When Sc₃Ru₃BP₂ (#189) is calculated with SevenNet-0 (machine-learned potential), the atomic volume is 14.1 Å3/atom.
We ran DFT-r2SCAN on the (101̄0) surface of Rb₂NaIrBr₆ (#164) (19.1 Å thick) and found that its surface energy γ is 0.11 J m⁻².
When the (100) surface of Sc₅SeS₅ (#12) (10.9 Å thick) is calculated with DFT-HSE06, the calculated energy gap is 0.00 eV.
When a two-dimensional crystal of ordered Hf₀.₅Ti₀.₅S₂ (#12) (1L) is calculated with HISS, the calculated energy gap is 1.64 eV.
We ran DFT-PBEsol on the (001) surface of RbSb (#19) (6.4 Å thick) and found that its EA is 1.51 eV.
We ran DFT-r2SCAN on a neutral In vacancy (site 1 of 3) in In3GaAl3P7 (Cm) (42-atom cell) and found that its largest local magnetic moment (spin contribution) is 0.455 Bohr magnetons.
We ran DFT-HSE06 on Cd-site Cu (Cu(Cd)) in Mg₂CdZnS₄ (#121) (1 of 4 replaced) (remark: doubtful: it includes the strain energy of another functional's geometry) and found that its ΔE_sub is 1.77 eV.
We ran optB88-vdW on a neutral H interstitial in VWIr2 (P4/mmm) (32-atom cell, from the pure elements) (remark: doubtful: it includes the strain energy of another functional's geometry) and found that its energy of formation is 0.35 eV.
When Rb₂Al₃ (#139) is calculated with MACE-MPA-0 (machine-learned potential), the elastic tensor component C44 is 10.31 GPa, the highest Gamma-point phonon wavenumber of the calculated cell is 281.9 cm⁻¹, the Voigt-Reuss-Hill Poisson ratio ν_VRH is 0.226, the polycrystalline longitudinal elastic wave velocity vl is 3.506 km s⁻¹, the shear sound speed (polycrystalline) is 2.086 km s⁻¹ and the Debye temperature from elastic wave velocities is 216.5 K.
When a neutral Hf vacancy (site 6 of 6) in Hf6TiC5N2 (Cm) (42-atom cell) is calculated with DFT-r2SCAN, the N(E) within ~0.4 eV of EF is 0.155 states/eV per atom.
We ran DFT-HSE06 on Cd substituting for Ag (site 1 of 2) in Rb2Ag2GeS4 (C2/c) (1 in 8) (remark: doubtful: it includes the strain energy of another functional's geometry) and found that its ΔE_sub is 1.11 eV.
We ran DFT-r2SCAN on Sr-site Ca (Ca(Sr)) in SrRuIr₂Ga₄ (#166) (1 of 4 replaced) and found that its ΔE_sub is 0.00 eV.
We ran GAM on Pb-site Sb (Sb(Pb)) in CsKMgPb (#6) (1 of 12 replaced) and found that its ΔE_sub is -0.89 eV.
When a (100) film of CrRh3 (about 8 Å thick, with V for the outermost Cr) is calculated with DFT-r2SCAN (remark: doubtful), the total magnetic moment per atom is 0.27 Bohr magnetons per atom.
When Cs7KCd4Pb4 (Cm) (close pair) is calculated with DFT-HSE06, the calculated widest band gap in the vicinity of the Fermi level is 0.459 eV and the calculated energy of the lowest unoccupied state relative to the highest occupied state is 0.459 eV.
When a neutral Sc vacancy defect (Vac(Sc)) (11-fold site) in Sc₆WSb₂ (#157) (periodic cell with 27 atoms) is calculated with DFT-HSE06, the calculated energy of the lowest unoccupied state relative to the highest occupied state is 0.000 eV.
When Sr₂Cd₂P₃ (#12) is calculated with DFT-HSE06, the a-axis length is 16.25 angstrom, the b-axis lattice constant is 4.350 angstrom, the unit-cell parameter c is 12.09 angstrom, the volumetric mass density is 4.769 g/cc, the average nearest-neighbour interatomic distance is 2.696 angstrom and the β angle of the conventional unit cell is 126.5 deg.
Experimentally, MoB (phase not stated) has a Debye temperature of 553 K (calorimetric, low-temperature specific heat). We ran DFT-PBEsol on molybdenum monoboride (#62) and found that its Debye temperature from elastic wave velocities is 635.0 K.
When Pd₃Au₂Mg (#65) is calculated with PET-OMat-S (machine-learned potential), the atomic volume is 16.4 Å3/atom.
When Mg substituting for Ag in AgInGa5 (P4/mmm) (1 in 8) is calculated with DFT-r2SCAN, the a-axis length is 4.071 angstrom, the unit-cell parameter c is 8.319 angstrom, the mean dopant-site bond length (CN = 12) is 2.904 angstrom and the change in average atomic volume is 0.188 %.
When a neutral Ca-on-Ge antisite (Ca(Ge)) in calcium metagermanate (#15) (periodic cell with 40 atoms) is calculated with DFT-r2SCAN, the largest local magnetic moment (spin contribution) is 0.750 Bohr magnetons.
When Mg6SeSTe4 (Cm) is calculated with WC, the direction-averaged hole mass mh (harmonic mean) is 0.726 m_e.
When the (110) surface of Ag₉Cu (#83) (18.0 Å thick) is calculated with HISS (remark: doubtful), the N(E) within ~0.2 eV of EF is 0.232 states/eV per atom.
When ordered CdS₀.₆Se₀.₄ (#71) is calculated with DFT-r2SCAN, the a-axis length is 3.918 angstrom, the b-axis lattice constant is 5.554 angstrom, the unit-cell parameter c is 19.62 angstrom, the volumetric mass density is 6.349 g/cc, the average nearest-neighbour interatomic distance is 2.739 angstrom and the shortest nearest-neighbor distance is 2.723 angstrom.